Computed values

compound; case; functional; remark; result
polar orthorhombic ZrO₂ with Ti substituting for 6.25% of the cations; film orientation (001), biaxial strain -1%, one Zr₃₀Ti₂O₆₄ SQS, switching path: uniform, via tetragonal; DFT-LDA; "the same calculation in r2SCAN+rVV10 missed its lab check; real films switch at far lower fields"; "E_c (intrinsic, max. path slope, forward) 9.5 MV/cm; intrinsic coercive field from the maximum slope of the switching path, backward 10.7 MV/cm"
β-Si3N4(0001) with 6.0 NH2 and 6.0 NH per nm²; "reaction Hf-N-H* + TaCl5 → Hf-N-TaCl4* + HCl (next cycle's ligand exchange; following N-H* + HfCl4 → N-HfCl3* + HCl and then N-HfCl3* + NH3 → N-HfCl2(NH2)* + HCl and then N-HfCl2(NH2)* + NH3 → N-HfCl(NH2)2* + HCl and then N-HfCl(NH2)2* + NH3 → N-Hf(NH2)3* + HCl; the grafted Hf is bonded to one N and two NH2 of the surface), 1.50 nm² cell"; ωB97M-V//r2SCAN+rVV10; "not checked against measurements; other bonds change too"; precursor-state adsorption energy before reaction (negative = bound) -2.82 eV
amorphous In-Ga-Zn oxide (In:Ga:Zn = 5:1:3); In atom (bonded to 6 O at 2.13 to 2.38 Å), defect-free, quenched sample 1; DFT (r2SCAN); "such values missed their lab check, which had only other elements; a learned potential made the glass"; "C_Q (e²qQ/h) of ¹¹⁵In 189 MHz; EFG tensor asymmetry 0.32"
H_i near the a-HfO₂/a-InGaZnO₄ interface; amorphous InGaZnO₄ layer, 5.4 Å away from interface 2, bonded to 1 oxygen atom(s) when the charge is +1 and 1 when it is -1; HISS; "one site in one model; shallow levels aren't counted; its depth differs with its charge"; lowest-formation-energy charge state across the whole amorphous InGaZnO₄ band gap 1 e